DFT results

Within MACE-MPA-0+D3(BJ) (machine-learned potential), strontium scandium niobium oxide (Sr2ScNbO6) (space group I4/m) (-1.5% [100] uniaxial strain) is found to have a ΔE vs. the undeformed cell of 1.890 meV per atom and an applied uniaxial stress (σ > 0 for tension) of -3.054 GPa.
WSSe (space group P-3m1) (+1.5% uniaxial strain along [11-20]) was studied in CHGNet 0.3.0+D3(BJ) (machine-learned potential), where its ΔE vs. the undeformed cell equals 1.287 meV per atom and its applied uniaxial stress (σ > 0 for tension) equals 1.486 GPa.
Within DFT (PBE), Zr2SnPtS8 (space group C2/m) (+2.4% biaxial strain in the (100) plane) is found to have a ΔE vs. the undeformed cell of 5.759 meV per atom and an average in-plane stress (tensile positive) of 1.606 GPa.
γ-gallium selenide (space group R3m) (+2.4% isotropic strain within the (0001) plane) was studied in DFT (LDA), where its ΔE vs. the undeformed cell equals 9.090 meV per atom and its average in-plane stress (tensile positive) equals 2.616 GPa.
TiSi2C3 (space group I-4m2) (+2% (001) biaxial strain, out-of-plane dimension fixed) was studied in DFT (PBE), where its ΔE vs. the undeformed cell equals 12.00 meV per atom and its average in-plane stress (tensile positive) equals 8.093 GPa.
Ca3BN3 (space group P4/mmm) (+1.5% [100] uniaxial strain) was studied in DFT (PBEsol), where its ΔE vs. the undeformed cell equals 1.449 meV per atom and its applied uniaxial stress (σ > 0 for tension) equals 2.265 GPa.
BST50 (space group Fm-3m) (+1.5% isotropic strain within the (110) plane) was studied in rigid-ion Morse (force field), where its ΔE vs. the undeformed cell equals 5.912 meV per atom and its average in-plane stress (tensile positive) equals 4.953 GPa.
Within MACE-MPA-0 (machine-learned potential), the Ru-In compound RuIn3 (space group P4_2/mnm) (+3.6% isotropic strain within the (001) plane) is found to have a ΔE vs. the undeformed cell of 24.36 meV per atom and an average in-plane stress (tensile positive) of 4.644 GPa.
niobium nitride (space group I4_1md) (-0.75% isotropic strain within the (001) plane) was studied in DFT (r2SCAN), where its ΔE vs. the undeformed cell equals 3.314 meV per atom and its average in-plane stress (tensile positive) equals -6.280 GPa.
Within PET-MAD-S 1.6 (machine-learned potential), ruthenium boride (Ru7B3) (space group P6_3mc) (-1% isotropic strain within the (10-10) plane) is found to have a ΔE vs. the undeformed cell of 2.975 meV per atom and an average in-plane stress (tensile positive) of -4.235 GPa.
Within DFT (PBEsol), Cu2CdSn (space group P-6m2) (+1.2% biaxial strain in the (11-20) plane) (remark: doubtful) is found to have a ΔE vs. the undeformed cell of 0.732 meV per atom.
Within DFT (LDA), In3GaO6 (space group R3) (+2% biaxial strain in the (0001) plane) is found to have a ΔE vs. the undeformed cell of 9.821 meV per atom and an average in-plane stress (tensile positive) of 7.119 GPa.
Within MACE-MPA-0 (machine-learned potential), the Ta-Ti-Ru compound TaTiRu2 (space group P4/mmm) (-1.5% isotropic strain within the (100) plane) is found to have a ΔE vs. the undeformed cell of 5.443 meV per atom and an average in-plane stress (tensile positive) of -3.658 GPa.
niobium arsenide (space group I4_1md) (+3.6% strain along the [001] axis, no transverse cell relaxation) was studied in TPSS, where its ΔE vs. the undeformed cell equals 14.39 meV per atom and its applied uniaxial stress (σ > 0 for tension) equals 7.179 GPa.
Within DFT (PBEsol), cubic indium phosphide (space group F-43m) (-4.5% isotropic strain within the (001) plane) is found to have a ΔE vs. the undeformed cell of 31.34 meV per atom and an average in-plane stress (tensile positive) of -4.584 GPa.
Zr3CN2 (space group P-3m1) (+0.75% uniaxial strain along [1-100]) was studied in MACE-MPA-0 (machine-learned potential), where its ΔE vs. the undeformed cell equals 0.850 meV per atom and its applied uniaxial stress (σ > 0 for tension) equals 2.903 GPa.